Computed values

| Crystal | Symmetry | System | Theory | Remark | Result |
|---|---|---|---|---|---|
| Sr5BiAs2 | Fmmm | Si substituting for As, 1 in 8 | r2SCAN | - | substitution energy 2.36 eV |
| TaOsSb | F4̄3m, #216 | (110)-oriented surface, slab thickness = 8.7 Å | HSEsol | - | E_vac − E_CBM 4.18 eV |
| rhombohedral double perovskite Ba₂BiTaO₆ | - | nickel atom occupying a bismuth lattice site (NiBi), sublattice concentration 1/4 | PBEsol | doubtful: the moment doesn't fit the electron count, so bands are partly filled on this k-mesh | net spin magnetic moment per cell 2.245 Bohr magnetons; max. atomic spin moment ms 1.613 Bohr magnetons |
| LaTl₂BiSe₄ | P2/m, #10 | - | HSE06 | - | directional harmonic mean hole mass ⟨1/mh*⟩⁻¹ 0.349 m_0 |
| InAl₃As₃Sb | Cm, #8 | - | HSE06 | - | separation of the closest pair of atoms 2.450 Å |
| K₂NiCl₄ | I4/mmm, #139 | (100)-oriented surface, slab thickness = 11.8 Å | r2SCAN | - | nearest-neighbor distance averaged over all atoms 2.600 Å; slab thickness between the outermost nuclei 10.18 Å; separation of the closest pair of atoms 2.321 Å |
| Ca₄Cu₂S₅O | C2/m, #12 | - | MACE-MPA-0 (machine-learned potential) | doubtful: the cell and its end members may not have kept one structure | ΔE_mix vs. Immm Ca₂CuO₃ and Immm Ca₂CuS₃ 9.457 meV/atom |
| SrCaPd₂O₆ | Amm2, #38 | - | MS2 | doubtful | electron effective mass 1.20 m_0 |
| Ga₅PAs₃Sb | Imm2, #44 | (010)-oriented surface, slab thickness = 4.0 Å | HSE06 | - | calculated direct band gap 1.700 eV |
| Nb₂CrRuN₂ | P4mm, #99 | - | BEEF-vdW | - | density of states within about 0.2 eV of the Fermi energy 0.743 states/eV per atom |
| Y₂Pd₃RhGe₄ | C222, #21 | indium atom occupying a palladium lattice site (InPd) (4-fold site), sublattice concentration 1/9 | HISS | - | density of states within about 0.4 eV of the Fermi energy 0.366 states/eV per atom |
| ordered Si₁.₅Ge₀.₅C | Pmn2₁, #31 | (100)-oriented surface, slab thickness = 4.7 Å | HSE06 | doubtful: this k-mesh is coarse for a metal | electron work function 4.82 eV |
| V₃Se₄ | C2/m, #12 | (010)-oriented surface, slab thickness = 5.0 Å | r2SCAN | not the ground state; doubtful: this method may have relaxed the cell to another structure than the given one | net magnetization 0.34 μB per atom |
| LaPtPdIn | P6₃mc, #186 | - | PET-OMAD-S (machine-learned potential) | without LO-TO splitting | ω_max(Γ) 158 cm-1 |
| Mg₄Zn₄Te₃Se₅ | P1, #1 | - | HSE06 | - | mass per unit volume 4.368 g cm⁻³; nearest-neighbor distance averaged over all atoms 2.538 Å; unit cell dimension a 6.957 Å; lattice parameter b 7.308 Å; c 8.498 Å; average distance from Te to its 4 nearest neighbors 2.708 Å |
| TiSe₂ | P6₃/mmc, #194 | - | r2SCAN+rVV10 | doubtful: it includes the strain energy of another functional's geometry | E_f -1.23 eV atom⁻¹ |
| Co₂NiAl₃ | P3m1, #156 | neutral missing nickel atom (VNi), 54-atom supercell | r2SCAN | doubtful: the cells may differ in a second way, such as a distortion that only some of them made, so their differences needn't come from the stated change | net spin magnetic moment per cell 27.24 Bohr magnetons; max. atomic spin moment ms 1.805 Bohr magnetons |
| In₂Ga₂BAs₅ | R3m, #160 | silicon atom occupying an arsenic lattice site (SiAs) (next to 1 Ga and 3 In), Si doping level: 20% | LDA | - | density of states within about 0.4 eV of the Fermi energy 0.164 states/eV per atom |
| BaMgAsH | P3m1, #156 | (112̄0)-oriented surface, slab thickness = 4.5 Å | HSE06 | - | calculated direct band gap 2.347 eV |
| SrCa₂LaIr | P2/m, #10 | - | r2SCAN | - | density of states within about 0.4 eV of the Fermi energy 0.698 states/eV per atom |
| In₂GaAlP₄ | Pc, #7 | neutral missing phosphorus atom (VP) (next to 1 Al, 2 Ga and 1 In), 32-atom supercell | mTASK | - | net spin magnetic moment per cell 1 Bohr magnetons; max. atomic spin moment ms 0.232 Bohr magnetons |
| MnAuAg | I4mm, #107 | (110)-oriented surface, slab thickness = 9.4 Å | r2SCAN+rVV10 | - | density of states within about 0.2 eV of the Fermi energy 0.486 states/eV per atom; degree of spin polarisation around EF -30.73 %; max. atomic spin moment ms 4.425 Bohr magnetons |
| InAl₅Sb₆ | Pm, #6 | neutral missing antimony atom (VSb) (site 5 of 6), 24-atom supercell | LDA | doubtful | net spin magnetic moment per cell 0.002 Bohr magnetons; max. atomic spin moment ms 0.000 Bohr magnetons |
| ScIn2CrS6 | R3 | neutral Cr-on-Sc antisite, 40-atom cell | r2SCAN | - | calculated largest Eg near the Fermi energy 1.165 eV; calculated energy of the lowest unoccupied state relative to the highest occupied state 1.165 eV |
| La₆Te₃SeS₂ | C2/m, #12 | (010)-oriented surface, slab thickness = 19.3 Å | vdW-DF | - | electron work function 2.38 eV |
| TiRuIrSn | Imm2, #44 | - | r2SCAN | - | cell volume per atom 15.6 Å³/atom |
| Zr₂MoGe₂ | P4/mbm, #127 | (100)-oriented surface, slab thickness = 10.2 Å | rev-vdW-DF2 | - | electron work function 4.14 eV |
| SrRuFeGe₂ | I4̄m2, #119 | neutral missing ruthenium atom (VRu), 25-atom supercell | LDA | - | density of states within about 0.4 eV of the Fermi energy 0.795 states/eV per atom; degree of spin polarisation around EF -44.69 %; net spin magnetic moment per cell 9.38 Bohr magnetons; max. atomic spin moment ms 1.968 Bohr magnetons |
| Cs₂SiH₆ | Fm3̄m, #225 | (110)-oriented surface, slab thickness = 8.9 Å | PBEsol | - | surface formation energy 0.19 J/m2 |
| alpha-Si3N4 | P31c | In substituting for Si (site 2 of 2), 1 in 12 | PBEsol | doubtful: the moment doesn't fit the electron count, so bands are partly filled on this k-mesh | net spin magnetic moment per cell 0.500 Bohr magnetons; max. atomic spin moment ms 0.126 Bohr magnetons |
| ordered GeS₀.₅Te₀.₅ | Pmc2₁, #26 | 2D sheet, number of layers: 1 | HISS | - | E_vac − E_CBM 3.23 eV |
| Zr₂Co₂Sn | P4/mbm, #127 | (100)-oriented surface, slab thickness = 10.6 Å | r2SCAN | - | electron work function 3.42 eV |